- SrCa4S5 (C2/m), (100) surface, 11.6 Å film: DFT-PBEsol electron affinity 3.0 eV